| Compound | Case | Method | Remark | Result |
|---|---|---|---|---|
| bare monoclinic HfO2(001) | surface Hf atom (bonded to 6 O, and to Cl of the adsorbate; 1.1 Å below the adsorbate-free surface's top heavy atom; one of 2 alike) beside intact adsorbed Si2Cl6, coverage 0.95 per nm² | HSE06 ΔSCF on r²SCAN+rVV10 geometries | its lab check passed, but had no case like this; the surface is metastable, as it has a lower form; at best metastable, as a reacted form is lower; less sure for a transition metal in a compound | ΔBE(Hf 4f7/2) vs. the substrate peak 0.25 eV |
| α-Al2O3(0001) with mixed termination after chlorination, 5.1 terminal Cl and 5.1 bridging OH per square nanometre | Hf atom (in C9H24HfN3; bonded to 3 N, and to 2 Cl and O of the surface) of the adsorbed product of the step O-H* + Hf(NEtMe)4 → O-Hf(NEtMe)3* + HNEtMe, θ = 0.73 nm⁻² | PBEsol ΔSCF on r²SCAN+rVV10 geometries | not checked against measurements; the product may have lower forms; less sure for a transition metal in a compound | Hf 4f7/2 binding energy shift relative to Hf bonded to 4 N in gas-phase Hf(NEtMe)4 3.34 eV |
| amorphous InGaZnO4 surface with OH at an areal density of 6.9 nm⁻² | Hf atom (in C6H16HfN2; bonded to 2 N, and to 3 O of the surface) of the adsorbed product of the step O-H* + O-Hf(NEtMe)3* → (O)2Hf(NEtMe)2* + HNEtMe (earlier: Hf(NEtMe)4 binds at O-H and loses NEtMe as HNEtMe), θ = 0.86 nm⁻² | r²SCAN ΔSCF on r²SCAN+rVV10 geometries | not checked against measurements; one small patch, and a learned potential made the glass; the surface is metastable, as it has a lower form; the product may have lower forms; less sure for a transition metal in a compound | Hf 4f7/2 binding energy shift relative to Hf bonded to 4 N in gas-phase Hf(NEtMe)4 0.54 eV; Hf 4f7/2 initial-state shift vs. Hf bonded to 4 N in gas-phase Hf(NEtMe)4 1.21 eV; final-state (screening) contribution to the Hf 4f7/2 core-level shift relative to Hf bonded to 4 N in gaseous Hf(NEtMe)4 -0.67 eV |